PBE gives AsIn$_3$Sb$_2$ (No. 156) a volume of 34 Å³/atom.
PBEsol+D3(BJ) predicts that Cd$_2$Mg$_6$S$_7$Se (No. 8) has a hole mass (harmonic mean over directions) of 0.607 m_e.
PBE gives CdF$_{12}$Pt$_2$Zn (No. 2) a volume of 14 Å³/atom.
PET-MAD-S 1.6+D3(BJ) (machine-learned potential) gives aluminum thiophosphate (No. 23) an energy of formation of -0.8 eV/atom.
PBE gives AlGaO$_3$ (No. 155) (external pressure of 2.5 GPa) a volume of 9 Å³/atom.
r2SCAN gives RbKCd2F6 (#225) a density of 4.475 g/cm³, a mean distance to the nearest neighbour of 2.390 Å, a lattice constant a of 8.827 Å and a mean distance from the Cd site to its 6 nearest neighbours of 2.207 Å.
r2SCAN gives IrNiSi$_2$ (No. 6) (remark: doubtful: it includes the strain energy of another functional's geometry) an energy of formation of -0.6 eV/atom.
LAK gives Pb$_3$Sn (No. 225) a density of states within about 0.2 eV of the Fermi level of 0.544 states/eV per atom.
revPBE predicts that silver(I) chloride (No. 221) (remark: doubtful: it includes the strain energy of another functional's geometry) has an energy relative to the rocksalt structure of 149.6 meV/atom.
PET-OMAD-S (machine-learned potential) gives Cs2AuInBr6 (Fm-3m) a volume of 32 Å³/atom.
PBE+D3(BJ) predicts that HfPtS$_4$ (No. 10) has an energy of formation of -1.0 eV/atom.
PBE gives CuNaO (No. 123) a mean electron mass of 0.54 m_e.